* cadmium zinc telluride CdZn<sub>4</sub>Te<sub>5</sub> (space group I-4, no. 82), (100)-oriented surface, 19.4 Å film: HISS+SOC calculated bandgap energy 2.1 eV
* Y2RuIn3 (space group P63/mmc): DFT (LDA) calculated bandgap energy 0.0 eV
* (010) AlBN<sub>2</sub> surface (space group Pc, no. 7), 16.9 Å film: HISS calculated bandgap energy 4.7 eV
* Ti-Co-Cu compound Ti<sub>4</sub>CoCu<sub>3</sub> (space group I4mm, no. 107): DFT-PBEsol calculated bandgap energy 0.0 eV
* Co-Pd compound Co<sub>3</sub>Pd, (0001) film, about 8 Å thick: DFT-r2SCAN calculated bandgap energy 0.0 eV
* Mn-Fe-Pt-Ni compound Mn<sub>3</sub>Fe<sub>3</sub>PtNi (space group P4mm, no. 99): TASK calculated bandgap energy 0.0 eV
* LaScZn2 (space group P4/mmm), (110) surface, 4.9 Å film: DFT-HSE06 calculated bandgap energy 0.0 eV
* Pt-Ni compound Pt<sub>3</sub>Ni, (100) film, about 8 Å thick, with Co for the outermost Ni: DFT-PBEsol calculated bandgap energy 0.0 eV
* Sc-Pt-Ag-Zn compound ScPtAgZn, (110) film, about 9 Å thick: DFT-HSE06 calculated bandgap energy 0.0 eV
* Y4CuZn2Ga (space group R-3m), (11-20) surface, 7.4 Å film: HSE03 calculated bandgap energy 0.0 eV
* Sr-Pd-In compound SrPdIn (space group P-62m, no. 189): HISS calculated bandgap energy 0.0 eV
* (100) K<sub>2</sub>HOBr surface (space group P2<sub>1</sub>/m, no. 11), 12.6 Å film: WC calculated bandgap energy 3.4 eV